## Ti₂NbZn (Fm-3m)
PET-OMat-S (machine-learned potential) results
bulk elastic modulus: 121 GPa

## MgNi₂Si₂ (I4/mmm)
TM results
N(E) within ~0.2 eV of E_F: 0.508 states/eV per atom

## MoW₅ (C2/m)
vdW-DF-cx results
N(E) within ~0.2 eV of E_F: 0.493 states/eV per atom

## Sr₂AgAuPd₂Si₄ (C222)
PBEsol results
elastic Debye temperature θ_D: 326.6 K

## HfSi (Cmcm)
r2SCAN results
ΔE_f: -0.9 eV per atom
measured: HfSi (Pnma): formation enthalpy = -142.26 kJ/mol

## Ga₂Al₂BP₅ (R3m)
PBEsol results
remark: doubtful
ε(0): 11

## TiRhPtAu (Pmmm)
WC+SOC results
mean carrier speed at the Fermi energy: 2.337 10⁵ m/s

## ordered Cd₀.₂Hg₀.₄Zn₀.₄S (R3m)
AM05 results
remark: doubtful: it includes the strain energy of another functional's geometry
ΔE_f: -0.4 eV per atom

## ordered Cs₀.₅Rb₀.₅CaAs₀.₅Sb₀.₅ (P4mm)
HSE06 results
computed E_g (direct): 2.208 eV

## Ge₂Si (P-3m1), under biaxial strain of +0.75% in the (0001) plane
HSE06 results
computed band gap E_g: 1.0 eV

## InAlP2 (P3m1), -2.25% uniaxial strain along [0001]
PET-OMat-S+D3(BJ) (machine-learned potential) results
volume per atom: 22 Å³/atom

## HfSnPtSe₆ (Cm)
r2SCAN+D3(BJ) results
ΔE_f: -0.8 eV per atom

## Ta₂NiAl₃ (P6₃/mmc)
r2SCAN+rVV10 results
ΔE_f: -0.5 eV per atom

## PbCd₂S₂Se (Cmc2₁)
OFR2 results
remark: doubtful: it includes the strain energy of another functional's geometry
ΔE_f: -0.6 eV per atom

## 1T-GeS2 (P-3m1)
LDA results
ΔE relative to I-42d: 35.23 meV per atom

## In₃GaAl₂As₆ (P-4m2)
r2SCAN results
volume per atom: 25 Å³/atom